Simulation summary

| Formula | Symmetry | System | Theory | Remark | Result |
|---|---|---|---|---|---|
| Na2ZnSiSe4 | I-4 | - | DFT-LDA | - | directional harmonic mean hole mass ⟨1/mh*⟩⁻¹ 0.461 m0 |
| tetragonal Au2 S4 Sn1 Zn1 | I-42m | - | PBEsol+D3(BJ) | - | atomic volume 21.7 Å3/atom |
| Zn3Ga2 | P-3m1 | - | PET-OMat-S (machine-learned potential) | without LO-TO splitting | top zone-centre optical mode 159 cm-1 |
| trigonal As2 B2 Ga1 N1 | P3m1 | pressurized to 3 GPa | HSE | - | relative volume change -1.896 % |
| L12 CrNi3 | - | -2% [001] uniaxial strain | r²SCAN | - | magnetization M 0.55 μB per atom |
| tetragonal Bi1 In1 O2 Sc1 | I4mm | - | HSE | - | theoretical Eg 0.00 eV |
| orthorhombic C1 Hf1 V1 | Fmmm | - | PET-OMat-S (machine-learned potential) | - | E_f -0.11 eV/atom |
| orthorhombic ordered NaMg0.5Zn0.5Sb0.75As0.25 | Fmm2 | - | r²SCAN | - | directional harmonic mean hole mass ⟨1/mh*⟩⁻¹ 0.223 m0; maximum zone-centre vibrational frequency of the computational cell 289.1 cm-1 |
| rhombohedral Al1 B1 | R-3m | - | r²SCAN-L | - | near-Fermi-level density of states (DOS, window half-width ≈ 0.2 eV) 0.193 states/eV per atom; Fermi velocity averaged over the Fermi surface 12.95 10⁵ m/s; ħω_p (directional average) 9.567 eV; ħω_p,ab 9.785 eV; free-carrier plasma energy in the c direction 9.116 eV; mean ρ0 × λ over crystal directions 7.630 10⁻¹⁶ Ω m² |
| monoclinic Cs2 S3 Se1 Sr1 Zn2 | Cm | - | GGA-PBEsol | - | B0 28 GPa |
| orthorhombic Ba6 Cd2 In3 Na1 | Immm | - | N12 | - | atomic volume 38.3 Å3/atom |
| tetragonal Ag1 F1 Ge1 Se1 | P4/nmm | - | N12 | - | lowest optical phonon frequency at Γ (imaginary shown as negative) -147.5 cm-1 |